Relaxed structures from a DFT study of the reaction O-SiH2(NHtBu)* + OH → O-SiH(NHtBu)(OH)* + H (ligand's substitution by a radical; following O-H* + SiH2(NHtBu)2 → O-SiH2(NHtBu)* + tBuNH2; the grafted Si is bonded to one O of the surface) on α-cristobalite SiO2(101) with 4.9 single silanols per nm²

They can include metastable forms and reference structures, such as a clean host or a free molecule. Learned potentials proposed many of the starting structures, and made any amorphous part.

A slab (C4H28NO65Si33, net moment 1 μB), relaxed in r2SCAN+rVV10 with the first 40 atoms held:
131
Lattice="12.8567 0 0 -2.0524 12.6918 0 0 0 27.5" pbc="T T F"
H 7.08 2.814 6
H 3.353 5.987 6
H -0.375 9.16 6
H 8.755 12.333 6
H 1.73 0.184 6.474
H 10.859 3.357 6.474
H 7.132 6.53 6.474
H 3.405 9.703 6.474
O 5.86 1.102 7.332
O 2.133 4.275 7.332
O 11.262 7.448 7.332
O 7.535 10.621 7.332
Si 6.589 2.542 7.355
Si 2.862 5.715 7.355
Si -0.866 8.888 7.355
Si 8.264 12.061 7.355
Si 2.254 0.295 7.843
O 9.267 0.518 7.773
Si 11.383 3.467 7.843
O 5.539 3.691 7.773
Si 7.656 6.64 7.843
O 1.812 6.864 7.773
Si 3.929 9.813 7.843
O 10.941 10.037 7.773
O 0 2.816 7.898
O 9.129 5.989 7.898
O 5.402 9.162 7.898
O 1.675 12.335 7.898
Si 5.232 0.017 8.345
O 2.383 1.84 8.29
Si 1.505 3.19 8.345
O 11.512 5.013 8.29
Si 10.634 6.363 8.345
O 7.785 8.186 8.29
Si 6.907 9.536 8.345
O 4.058 11.358 8.29
O 7.806 2.577 8.414
O 4.078 5.75 8.414
O 0.351 8.923 8.414
O 9.481 12.096 8.414
Si 9.109 1.722 8.847
O 10.408 2.679 8.862
Si 5.377 4.891 8.855
O 6.679 5.848 8.864
Si 1.647 8.066 8.852
O 2.954 9.016 8.866
Si 10.777 11.237 8.85
O -0.774 12.189 8.865
O 5.27 0.633 9.836
O 1.539 3.832 9.823
O 10.674 7.011 9.819
O 6.903 10.152 9.841
O 8.943 1.152 10.347
O 1.426 7.498 10.348
O 10.541 10.668 10.342
O 5.192 4.314 10.354
O 0.128 2.127 11.226
O 9.182 5.355 11.199
Si 4.61 0.373 11.282
Si 0.884 3.559 11.266
Si 9.991 6.757 11.25
O 5.476 8.523 11.333
Si 6.279 9.931 11.312
O 1.771 11.651 11.255
O 3.589 1.585 11.604
O -0.157 4.743 11.611
O 8.984 7.967 11.589
O 5.29 11.156 11.676
Si 9.437 1.394 11.869
Si 5.668 4.511 11.891
Si 1.912 7.675 11.88
Si 11.07 10.842 11.862
O -0.319 10.199 11.999
O 10.897 0.765 12.133
O 7.149 3.914 12.129
O 3.381 7.037 12.069
O 9.56 2.963 12.23
Si 8.691 4.317 12.348
O 5.768 6.076 12.28
O 2.043 9.227 12.312
O -1.648 12.401 12.268
O 5.763 0.404 12.42
Si 12.453 1.101 12.371
O 2.046 3.582 12.392
O 11.143 6.737 12.386
Si 4.906 7.436 12.395
O 7.459 9.938 12.415
Si 1.199 10.611 12.369
Si 3.361 2.707 12.75
Si -0.395 5.875 12.746
O 8.369 0.657 12.825
O 4.632 3.704 12.839
O 0.874 6.873 12.831
Si 8.776 9.066 12.763
O 10.046 10.064 12.843
Si 5.08 12.313 12.788
O -0.168 1.795 13.83
O 8.917 5.017 13.807
O 1.328 11.304 13.823
O 4.963 8.042 13.906
H 9.823 4.983 14.143
H 0.742 1.756 14.159
O 3.011 1.977 14.165
O -0.742 5.159 14.169
H 8.707 7.382 14.237
O 8.489 8.32 14.176
H 3.37 1.092 14.304
H -0.394 4.27 14.307
H 5.827 8.268 14.275
O 4.959 11.664 14.255
H 1.952 10.843 14.463
H 3.614 9.452 14.85
H 1.94 7.757 15.261
H 0.708 9.026 15.351
N 3.172 10.124 15.479
Si 4.134 11.537 15.65
H 5.339 0.045 15.825
H 6.527 9.494 15.819
C 1.446 8.465 15.93
C 2.469 9.399 16.574
H 0.918 7.892 16.694
H 3.987 7.866 16.741
H 1.07 11.029 16.877
O 5.16 11.406 16.915
H 5.76 12.133 17.093
C 3.471 8.579 17.388
C 1.767 10.423 17.459
H 4.216 9.226 17.852
H 2.487 11.086 17.947
H 2.958 8.017 18.172
H 1.205 9.914 18.243

A slab (C4H28NO65Si33, net moment 1 μB), relaxed in r2SCAN+rVV10 with the first 40 atoms held:
131
Lattice="12.8567 0 0 -2.0524 12.6918 0 0 0 27.5" pbc="T T F"
H 7.08 2.814 6
H 3.353 5.987 6
H -0.375 9.16 6
H 8.755 12.333 6
H 1.73 0.184 6.474
H 10.859 3.357 6.474
H 7.132 6.53 6.474
H 3.405 9.703 6.474
O 5.86 1.102 7.332
O 2.133 4.275 7.332
O 11.262 7.448 7.332
O 7.535 10.621 7.332
Si 6.589 2.542 7.355
Si 2.862 5.715 7.355
Si -0.866 8.888 7.355
Si 8.264 12.061 7.355
Si 2.254 0.295 7.843
O 9.267 0.518 7.773
Si 11.383 3.467 7.843
O 5.539 3.691 7.773
Si 7.656 6.64 7.843
O 1.812 6.864 7.773
Si 3.929 9.813 7.843
O 10.941 10.037 7.773
O 0 2.816 7.898
O 9.129 5.989 7.898
O 5.402 9.162 7.898
O 1.675 12.335 7.898
Si 5.232 0.017 8.345
O 2.383 1.84 8.29
Si 1.505 3.19 8.345
O 11.512 5.013 8.29
Si 10.634 6.363 8.345
O 7.785 8.186 8.29
Si 6.907 9.536 8.345
O 4.058 11.358 8.29
O 7.806 2.577 8.414
O 4.078 5.75 8.414
O 0.351 8.923 8.414
O 9.481 12.096 8.414
Si 9.107 1.721 8.848
Si 10.78 11.24 8.848
O 10.407 2.678 8.862
Si 5.376 4.888 8.851
O 6.677 5.847 8.865
Si 1.651 8.067 8.857
O 2.955 9.02 8.863
O -0.773 12.193 8.864
O 5.263 0.658 9.821
O 1.541 3.843 9.818
O 10.624 7.008 9.828
O 6.915 10.151 9.835
O 8.944 1.136 10.345
O 5.176 4.273 10.33
O 10.575 10.674 10.346
O 1.463 7.529 10.371
O 0.085 2.183 11.221
Si 4.613 0.411 11.27
Si 0.873 3.599 11.259
O 9.173 5.384 11.288
Si 9.978 6.788 11.29
Si 6.273 9.966 11.3
O 1.808 11.669 11.267
O 5.461 8.566 11.366
O 3.567 1.601 11.589
O -0.143 4.805 11.593
O 5.279 11.203 11.6
O 8.978 8.003 11.66
Si 9.432 1.385 11.868
Si 5.667 4.486 11.858
Si 1.944 7.706 11.91
Si -1.756 10.891 11.862
O -0.289 10.257 12.046
O 10.896 0.76 12.146
O 7.137 3.864 12.09
O 3.412 7.077 12.129
O 9.556 2.954 12.21
O 5.793 6.06 12.178
O -1.623 12.458 12.237
O 5.78 0.479 12.385
Si 12.447 1.139 12.362
O 2.03 3.599 12.39
Si 8.664 4.293 12.379
O 11.165 6.789 12.387
Si 4.965 7.421 12.405
O 2.069 9.26 12.354
O 7.46 10.01 12.399
Si 1.238 10.647 12.394
Si 3.346 2.723 12.738
Si -0.381 5.917 12.75
O 8.378 0.633 12.835
O 4.617 3.719 12.826
O 0.892 6.911 12.849
Si 8.785 9.156 12.786
O 10.064 10.139 12.846
Si 5.058 12.323 12.75
O -0.173 1.821 13.827
O 1.354 11.388 13.837
O 8.792 4.894 13.879
O 5.323 7.843 13.931
H 0.744 1.811 14.138
O 3 1.976 14.147
H 3.301 1.062 14.23
H 9.68 5.078 14.207
O -0.716 5.181 14.161
O 4.824 11.595 14.15
H -0.417 4.272 14.266
O 8.591 8.559 14.283
H 7.879 7.919 14.395
H 4.883 8.561 14.398
H 2.045 11.112 14.469
H 8.963 12.051 14.579
H 9.263 1.128 15.151
H 7.107 10.478 15.17
H 3.175 10.867 15.645
C 9.038 11.818 15.643
H 9.35 10.777 15.749
Si 4.709 11.077 15.712
N 6.681 11.223 15.73
H 5.003 9.616 15.911
H 9.809 12.46 16.07
C 9.349 0.851 16.201
C 7.699 12.068 16.333
H 8.404 1.046 16.7
H 10.13 1.462 16.655
O 4.663 12.116 17
H 3.765 12.299 17.283
C 7.772 11.672 17.823
H 8.07 10.629 17.932
H 6.808 11.827 18.304
H 8.522 12.302 18.304

A slab (C4H28NO65Si33, net moment 1 μB), relaxed in r2SCAN+rVV10 with the first 40 atoms held:
131
Lattice="12.8567 0 0 -2.0524 12.6918 0 0 0 27.5" pbc="T T F"
H 7.08 2.814 6
H 3.353 5.987 6
H -0.375 9.16 6
H 8.755 12.333 6
H 1.73 0.184 6.474
H 10.859 3.357 6.474
H 7.132 6.53 6.474
H 3.405 9.703 6.474
O 5.86 1.102 7.332
O 2.133 4.275 7.332
O 11.262 7.448 7.332
O 7.535 10.621 7.332
Si 6.589 2.542 7.355
Si 2.862 5.715 7.355
Si -0.866 8.888 7.355
Si 8.264 12.061 7.355
Si 2.254 0.295 7.843
O 9.267 0.518 7.773
Si 11.383 3.467 7.843
O 5.539 3.691 7.773
Si 7.656 6.64 7.843
O 1.812 6.864 7.773
Si 3.929 9.813 7.843
O 10.941 10.037 7.773
O 0 2.816 7.898
O 9.129 5.989 7.898
O 5.402 9.162 7.898
O 1.675 12.335 7.898
Si 5.232 0.017 8.345
O 2.383 1.84 8.29
Si 1.505 3.19 8.345
O 11.512 5.013 8.29
Si 10.634 6.363 8.345
O 7.785 8.186 8.29
Si 6.907 9.536 8.345
O 4.058 11.358 8.29
O 7.806 2.577 8.414
O 4.078 5.75 8.414
O 0.351 8.923 8.414
O 9.481 12.096 8.414
Si 9.108 1.721 8.848
Si 10.774 11.237 8.849
O 10.408 2.678 8.862
Si 5.377 4.89 8.852
O 6.678 5.848 8.864
Si 1.651 8.067 8.859
O 2.955 9.019 8.863
O -0.774 12.187 8.866
O 5.273 0.649 9.826
O 1.537 3.822 9.83
O 10.666 7.01 9.821
O 6.905 10.166 9.831
O 8.938 1.149 10.347
O 5.188 4.295 10.343
O 10.516 10.664 10.335
O 1.47 7.524 10.373
O 0.103 2.142 11.245
O 9.177 5.356 11.209
O 1.756 11.671 11.217
Si 4.598 0.391 11.265
Si 0.882 3.563 11.277
Si 9.984 6.76 11.254
O 5.469 8.54 11.316
Si 6.263 9.952 11.293
O 3.575 1.6 11.583
O -0.138 4.769 11.617
O 8.972 7.968 11.594
O 5.269 11.175 11.639
Si 9.422 1.388 11.873
Si 5.661 4.506 11.878
Si 1.919 7.723 11.92
Si 11.051 10.839 11.852
O -0.336 10.194 11.963
O 10.881 0.757 12.141
O 7.141 3.912 12.13
O 9.55 2.958 12.23
O 5.761 6.077 12.231
O 3.389 7.11 12.178
O 2.02 9.278 12.35
Si 1.168 10.656 12.342
O -1.664 12.398 12.253
O 5.748 0.424 12.403
Si 12.437 1.097 12.377
O 2.037 3.571 12.412
Si 8.684 4.313 12.353
O 11.137 6.746 12.389
Si 4.944 7.456 12.405
O 7.449 9.971 12.392
Si 8.749 9.083 12.748
O 8.348 0.653 12.826
Si 3.361 2.7 12.753
O 4.624 3.712 12.836
Si -0.391 5.898 12.751
O 0.865 6.911 12.844
O 10.037 10.056 12.844
Si 5.053 12.315 12.769
O 1.258 11.469 13.739
O -0.181 1.768 13.845
O 8.906 5.003 13.816
O 5.175 8.042 13.911
H 3.367 1.03 14.25
H 0.722 1.708 14.185
O 3.065 1.947 14.164
H 9.812 4.966 14.152
O -0.739 5.181 14.173
H 6.099 8.189 14.162
O 8.379 8.347 14.155
O 4.903 11.622 14.208
H -0.365 4.306 14.328
H 8.716 7.453 14.285
H 1.448 10.942 14.564
H 4.119 9.333 15.164
H 2.05 10.074 15.55
Si 4.394 11.556 15.745
N 3.853 9.933 15.945
O 3.137 12.567 16.024
H 5.396 0.785 16.247
H 3.385 7.318 16.169
H 5.51 11.936 16.638
H 1.951 8.183 16.742
H 5.692 8.132 16.813
C 2.978 7.913 16.99
C 3.824 9.165 17.212
C 5.251 8.755 17.595
H 5.887 9.63 17.737
H 2.972 7.296 17.89
H 2.208 10.358 18.012
C 3.21 10.037 18.301
H 5.245 8.18 18.523
H 3.816 10.927 18.488
H 3.146 9.478 19.235

A slab (C4H27NO65Si33), relaxed in r2SCAN+rVV10 with the first 40 atoms held:
130
Lattice="12.8567 0 0 -2.0524 12.6918 0 0 0 27.5" pbc="T T F"
H 7.08 2.814 6
H 3.353 5.987 6
H -0.375 9.16 6
H 8.755 12.333 6
H 1.73 0.184 6.474
H 10.859 3.357 6.474
H 7.132 6.53 6.474
H 3.405 9.703 6.474
O 5.86 1.102 7.332
O 2.133 4.275 7.332
O 11.262 7.448 7.332
O 7.535 10.621 7.332
Si 6.589 2.542 7.355
Si 2.862 5.715 7.355
Si -0.866 8.888 7.355
Si 8.264 12.061 7.355
Si 2.254 0.295 7.843
O 9.267 0.518 7.773
Si 11.383 3.467 7.843
O 5.539 3.691 7.773
Si 7.656 6.64 7.843
O 1.812 6.864 7.773
Si 3.929 9.813 7.843
O 10.941 10.037 7.773
O 0 2.816 7.898
O 9.129 5.989 7.898
O 5.402 9.162 7.898
O 1.675 12.335 7.898
Si 5.232 0.017 8.345
O 2.383 1.84 8.29
Si 1.505 3.19 8.345
O 11.512 5.013 8.29
Si 10.634 6.363 8.345
O 7.785 8.186 8.29
Si 6.907 9.536 8.345
O 4.058 11.358 8.29
O 7.806 2.577 8.414
O 4.078 5.75 8.414
O 0.351 8.923 8.414
O 9.481 12.096 8.414
Si 9.109 1.722 8.848
Si 5.379 4.892 8.849
Si 1.65 8.062 8.849
Si 10.774 11.237 8.85
O 10.409 2.679 8.862
O 6.679 5.851 8.862
O 2.95 9.022 8.865
O -0.773 12.186 8.867
O 5.226 0.624 9.842
O 1.551 3.828 9.826
O 10.686 7.022 9.814
O 6.898 10.179 9.829
O 5.21 4.307 10.345
O 1.468 7.445 10.331
O 10.517 10.67 10.338
O 8.946 1.154 10.35
O 0.189 2.107 11.246
O 9.235 5.342 11.191
Si 4.619 0.424 11.323
Si 0.916 3.553 11.279
Si 10.022 6.755 11.251
O 5.468 8.561 11.308
Si 6.283 9.962 11.304
O 1.768 11.711 11.396
O -0.144 4.726 11.621
O 8.996 7.947 11.599
O 3.626 1.649 11.673
O 5.304 11.18 11.706
Si 11.076 10.816 11.849
Si 9.477 1.387 11.863
Si 5.726 4.54 11.862
Si 1.96 7.644 11.86
O -0.314 10.157 11.922
O 10.94 0.75 12.089
O 7.194 3.914 12.098
O 3.434 7.031 12.103
O 9.608 2.955 12.226
O 5.857 6.114 12.2
O 2.081 9.211 12.217
Si 8.737 4.307 12.338
O -1.618 12.366 12.279
O 5.824 0.481 12.397
Si 12.491 1.074 12.372
O 2.069 3.61 12.412
O 11.181 6.746 12.379
Si 4.966 7.449 12.374
O 7.481 9.952 12.388
Si 1.186 10.551 12.368
Si -0.363 5.873 12.744
O 8.431 0.653 12.843
Si 3.413 2.796 12.803
O 4.683 3.797 12.845
O 0.916 6.86 12.819
Si 8.776 9.061 12.754
O 10.068 10.031 12.845
Si 5.107 12.356 12.804
O -0.163 1.755 13.84
O 8.947 5.008 13.798
O 5.115 8.035 13.89
O 1.236 11.01 13.919
H 0.721 1.68 14.223
H 9.845 4.958 14.153
O -0.713 5.18 14.177
H 6.021 8.183 14.196
O 8.417 8.327 14.162
O 3.109 2.167 14.264
H -0.337 4.309 14.343
H 8.717 7.417 14.269
O 4.916 11.75 14.282
H 1.93 10.507 14.466
H 3.817 1.716 14.75
H 3.838 9.477 14.872
H 1.942 12.387 14.873
H 2.547 7.511 15.329
O 4.713 0.071 15.419
H 1.066 8.481 15.371
N 3.248 10.077 15.449
Si 3.893 11.685 15.549
C 1.903 8.118 15.971
C 2.69 9.28 16.575
H 1.505 7.473 16.757
H 4.502 8.125 16.838
H 0.957 10.57 16.788
H 4.624 12.03 16.779
C 3.829 8.739 17.441
C 1.766 10.169 17.401
H 2.308 11.007 17.846
H 4.406 9.555 17.879
H 1.325 9.59 18.214
H 3.44 8.12 18.253

A slab (C4H27NO65Si33), relaxed in r2SCAN+rVV10 with the first 40 atoms held:
130
Lattice="12.8567 0 0 -2.0524 12.6918 0 0 0 27.5" pbc="T T F"
H 7.08 2.814 6
H 3.353 5.987 6
H -0.375 9.16 6
H 8.755 12.333 6
H 1.73 0.184 6.474
H 10.859 3.357 6.474
H 7.132 6.53 6.474
H 3.405 9.703 6.474
O 5.86 1.102 7.332
O 2.133 4.275 7.332
O 11.262 7.448 7.332
O 7.535 10.621 7.332
Si 6.589 2.542 7.355
Si 2.862 5.715 7.355
Si -0.866 8.888 7.355
Si 8.264 12.061 7.355
Si 2.254 0.295 7.843
O 9.267 0.518 7.773
Si 11.383 3.467 7.843
O 5.539 3.691 7.773
Si 7.656 6.64 7.843
O 1.812 6.864 7.773
Si 3.929 9.813 7.843
O 10.941 10.037 7.773
O 0 2.816 7.898
O 9.129 5.989 7.898
O 5.402 9.162 7.898
O 1.675 12.335 7.898
Si 5.232 0.017 8.345
O 2.383 1.84 8.29
Si 1.505 3.19 8.345
O 11.512 5.013 8.29
Si 10.634 6.363 8.345
O 7.785 8.186 8.29
Si 6.907 9.536 8.345
O 4.058 11.358 8.29
O 7.806 2.577 8.414
O 4.078 5.75 8.414
O 0.351 8.923 8.414
O 9.481 12.096 8.414
Si 9.108 1.722 8.847
Si 1.644 8.066 8.848
O 10.408 2.679 8.862
Si 5.376 4.889 8.855
O 6.677 5.85 8.865
O 2.957 9.01 8.868
Si 10.781 11.238 8.85
O -0.773 12.192 8.864
O 5.288 0.642 9.829
O 1.558 3.84 9.818
O 10.654 7.017 9.822
O 6.889 10.128 9.851
O 8.951 1.144 10.346
O 5.197 4.285 10.343
O 1.371 7.512 10.338
O 10.583 10.669 10.348
O 0.165 2.111 11.197
O 9.219 5.349 11.228
O 1.889 11.591 11.247
Si 4.66 0.348 11.282
Si 0.919 3.542 11.261
Si 10.026 6.75 11.279
Si 6.328 9.927 11.351
O 5.57 8.506 11.478
O 3.591 1.513 11.617
O -0.13 4.712 11.624
O 9.022 7.946 11.688
O 5.318 11.132 11.724
Si 1.948 7.631 11.842
Si 9.478 1.38 11.859
Si 5.695 4.458 11.876
O 3.418 6.97 11.859
Si -1.705 10.851 11.854
O -0.234 10.215 11.991
O 10.941 0.742 12.094
O 7.184 3.866 12.085
O 9.609 2.948 12.22
Si 12.492 1.095 12.347
Si 8.715 4.287 12.349
O 5.79 6.017 12.276
O 2.104 9.168 12.333
O -1.582 12.41 12.262
O 5.824 0.425 12.405
O 2.086 3.549 12.381
O 11.211 6.732 12.38
Si 4.893 7.353 12.397
O 7.563 10.016 12.393
Si 1.295 10.576 12.372
Si 3.386 2.656 12.748
O 8.429 0.641 12.832
O 4.673 3.632 12.824
Si -0.343 5.851 12.754
O 0.95 6.82 12.83
Si 8.848 9.118 12.79
Si 5.121 12.323 12.806
O 10.147 10.073 12.852
O -0.15 1.802 13.803
O 8.899 4.96 13.823
O 1.443 11.289 13.818
O 4.71 7.799 13.934
H 0.754 1.761 14.147
O 3.03 1.935 14.167
H 9.797 4.94 14.177
O -0.69 5.147 14.182
H 3.345 1.028 14.272
H -0.384 4.24 14.3
O 8.542 8.511 14.269
O 4.968 11.74 14.293
H 8.64 7.563 14.396
H 5.375 8.29 14.454
H 2.102 10.874 14.451
H 3.338 9.217 14.706
H 6.865 9.745 15.281
H 1.784 7.704 15.396
H 0.705 9.109 15.363
N 3.247 9.954 15.408
O 5.94 9.573 15.491
Si 4.777 10.742 15.549
C 1.372 8.52 15.996
C 2.49 9.388 16.57
H 1.233 11.142 16.749
H 0.781 8.081 16.801
H 4.874 11.522 16.791
H 3.864 7.736 16.861
C 3.403 8.531 17.449
C 1.895 10.54 17.374
H 2.674 11.188 17.779
H 4.2 9.132 17.895
H 1.315 10.15 18.212
H 2.835 8.074 18.262

A slab (C4H27NO65Si33), relaxed in r2SCAN+rVV10 with the first 40 atoms held:
130
Lattice="12.8567 0 0 -2.0524 12.6918 0 0 0 27.5" pbc="T T F"
H 7.08 2.814 6
H 3.353 5.987 6
H -0.375 9.16 6
H 8.755 12.333 6
H 1.73 0.184 6.474
H 10.859 3.357 6.474
H 7.132 6.53 6.474
H 3.405 9.703 6.474
O 5.86 1.102 7.332
O 2.133 4.275 7.332
O 11.262 7.448 7.332
O 7.535 10.621 7.332
Si 6.589 2.542 7.355
Si 2.862 5.715 7.355
Si -0.866 8.888 7.355
Si 8.264 12.061 7.355
Si 2.254 0.295 7.843
O 9.267 0.518 7.773
Si 11.383 3.467 7.843
O 5.539 3.691 7.773
Si 7.656 6.64 7.843
O 1.812 6.864 7.773
Si 3.929 9.813 7.843
O 10.941 10.037 7.773
O 0 2.816 7.898
O 9.129 5.989 7.898
O 5.402 9.162 7.898
O 1.675 12.335 7.898
Si 5.232 0.017 8.345
O 2.383 1.84 8.29
Si 1.505 3.19 8.345
O 11.512 5.013 8.29
Si 10.634 6.363 8.345
O 7.785 8.186 8.29
Si 6.907 9.536 8.345
O 4.058 11.358 8.29
O 7.806 2.577 8.414
O 4.078 5.75 8.414
O 0.351 8.923 8.414
O 9.481 12.096 8.414
Si 9.109 1.723 8.847
Si 1.643 8.065 8.849
Si 10.778 11.239 8.847
O 10.409 2.679 8.862
Si 5.377 4.892 8.858
O 6.679 5.848 8.864
O 2.956 9.011 8.868
O -0.773 12.19 8.865
O 5.291 0.626 9.84
O 1.553 3.839 9.818
O 10.677 7.013 9.817
O 6.905 10.112 9.857
O 8.948 1.155 10.349
O 1.37 7.509 10.34
O 10.546 10.673 10.339
O 5.191 4.326 10.363
O 0.155 2.111 11.2
O 9.207 5.348 11.203
O 1.854 11.593 11.245
Si 4.657 0.334 11.292
Si 0.909 3.543 11.26
Si 10.017 6.749 11.257
Si 6.322 9.904 11.348
O 5.531 8.498 11.452
O 3.606 1.516 11.628
O -0.14 4.713 11.622
O 9.011 7.957 11.613
O 5.331 11.132 11.695
Si -1.744 10.848 11.844
Si 9.461 1.392 11.866
Si 5.674 4.491 11.903
O 3.388 6.978 11.907
Si 1.917 7.633 11.854
O -0.277 10.197 11.944
O 10.924 0.759 12.108
O 7.164 3.904 12.105
O 9.58 2.959 12.237
Si 8.703 4.31 12.346
O 2.062 9.173 12.341
Si 1.239 10.572 12.35
O -1.606 12.404 12.259
O 5.804 0.366 12.436
Si 12.48 1.096 12.352
O 2.077 3.548 12.378
O 5.752 6.041 12.352
O 11.18 6.726 12.379
Si 4.861 7.388 12.428
O 7.525 9.951 12.43
O 8.406 0.648 12.829
Si 3.379 2.66 12.752
O 4.659 3.644 12.839
Si -0.373 5.847 12.754
O 0.913 6.826 12.837
Si 8.844 9.075 12.773
O 10.109 10.074 12.842
Si 5.13 12.293 12.805
O -0.152 1.801 13.807
O 8.898 5.017 13.806
O 1.331 11.291 13.8
O 4.678 7.918 13.942
H 0.754 1.763 14.147
O 3.014 1.941 14.17
H 9.8 5.002 14.155
O -0.735 5.134 14.173
H 8.602 7.402 14.228
O 8.65 8.365 14.217
H 3.314 1.03 14.276
H -0.416 4.233 14.299
O 5.054 11.658 14.278
H 1.914 10.836 14.443
H 5.332 8.406 14.509
H 3.337 9.144 14.695
O 3.203 9.952 15.223
H 6.768 9.853 15.41
Si 4.609 10.745 15.537
N 5.864 9.581 15.784
H 6.411 6.954 16.11
H 7.877 7.882 16.48
H 4.305 11.625 16.677
C 6.885 7.612 16.843
H 4.15 7.804 16.909
C 6.04 8.86 17.083
C 4.671 8.45 17.618
H 7.718 10.089 17.694
H 7 7.056 17.776
H 4.035 9.314 17.827
C 6.748 9.775 18.085
H 6.154 10.668 18.286
H 4.799 7.902 18.552
H 6.917 9.257 19.031

A slab (C4H27NO65Si33), relaxed in r2SCAN+rVV10 with the first 40 atoms held:
130
Lattice="12.8567 0 0 -2.0524 12.6918 0 0 0 27.5" pbc="T T F"
H 7.08 2.814 6
H 3.353 5.987 6
H -0.375 9.16 6
H 8.755 12.333 6
H 1.73 0.184 6.474
H 10.859 3.357 6.474
H 7.132 6.53 6.474
H 3.405 9.703 6.474
O 5.86 1.102 7.332
O 2.133 4.275 7.332
O 11.262 7.448 7.332
O 7.535 10.621 7.332
Si 6.589 2.542 7.355
Si 2.862 5.715 7.355
Si -0.866 8.888 7.355
Si 8.264 12.061 7.355
Si 2.254 0.295 7.843
O 9.267 0.518 7.773
Si 11.383 3.467 7.843
O 5.539 3.691 7.773
Si 7.656 6.64 7.843
O 1.812 6.864 7.773
Si 3.929 9.813 7.843
O 10.941 10.037 7.773
O 0 2.816 7.898
O 9.129 5.989 7.898
O 5.402 9.162 7.898
O 1.675 12.335 7.898
Si 5.232 0.017 8.345
O 2.383 1.84 8.29
Si 1.505 3.19 8.345
O 11.512 5.013 8.29
Si 10.634 6.363 8.345
O 7.785 8.186 8.29
Si 6.907 9.536 8.345
O 4.058 11.358 8.29
O 7.806 2.577 8.414
O 4.078 5.75 8.414
O 0.351 8.923 8.414
O 9.481 12.096 8.414
Si 9.11 1.725 8.842
Si 10.777 11.237 8.849
O 10.408 2.681 8.862
Si 5.376 4.892 8.86
O 6.679 5.847 8.863
Si 1.644 8.066 8.851
O 2.957 9.01 8.866
O -0.774 12.189 8.865
O 5.299 0.613 9.846
O 1.543 3.829 9.824
O 10.668 7.017 9.817
O 6.92 10.113 9.856
O 8.953 1.155 10.342
O 1.374 7.511 10.34
O 10.532 10.672 10.341
O 5.188 4.328 10.365
O 0.125 2.107 11.204
O 9.171 5.357 11.185
Si 9.995 6.748 11.25
O 1.804 11.592 11.216
Si 4.627 0.318 11.284
Si 0.891 3.533 11.264
Si 6.304 9.907 11.331
O 5.51 8.505 11.421
O 3.6 1.526 11.597
O -0.156 4.708 11.621
O 8.989 7.957 11.614
O 5.326 11.152 11.65
Si 9.443 1.412 11.86
Si 5.648 4.502 11.912
O 3.364 6.998 11.949
Si 1.897 7.657 11.863
Si 11.09 10.844 11.851
O -0.307 10.188 11.961
O 10.894 0.768 12.141
O 7.141 3.921 12.131
O 9.563 2.979 12.225
Si 8.682 4.327 12.342
O 2.03 9.195 12.341
O -1.641 12.4 12.266
Si 12.456 1.097 12.365
O 2.054 3.528 12.387
O 5.72 6.054 12.353
O 11.15 6.714 12.38
Si 4.845 7.415 12.432
O 7.493 9.947 12.44
Si 1.208 10.599 12.367
O 5.752 0.321 12.461
Si 3.365 2.643 12.746
Si -0.392 5.847 12.747
O 8.355 0.686 12.8
O 4.631 3.646 12.839
O 0.881 6.835 12.824
Si 8.816 9.068 12.775
O 10.076 10.07 12.849
Si 5.106 12.293 12.777
O -0.159 1.802 13.816
O 8.913 5.042 13.794
O 1.315 11.343 13.785
O 4.723 7.985 13.936
H 0.749 1.757 14.148
O 3.022 1.881 14.145
H 9.819 4.996 14.134
H 3.266 0.944 14.188
O -0.746 5.139 14.173
H 8.685 7.373 14.221
O 8.606 8.336 14.22
O 5.147 11.593 14.25
H -0.42 4.241 14.303
H 5.395 8.558 14.356
H 1.874 10.833 14.522
H 3.316 9.412 14.945
H 0.441 8.777 15.129
H 1.737 7.577 15.238
Si 6.489 11.305 15.183
O 6.335 9.652 15.316
H 7.157 9.174 15.507
N 2.746 10.049 15.502
C 1.128 8.276 15.815
H 3.392 10.7 15.937
H 0.539 7.7 16.531
C 2.007 9.289 16.539
H 0.46 10.799 16.645
H 3.618 7.886 16.902
C 1.154 10.287 17.314
C 2.984 8.572 17.47
H 1.779 11.039 17.804
H 3.63 9.29 17.983
H 0.577 9.776 18.087
H 2.45 7.996 18.229
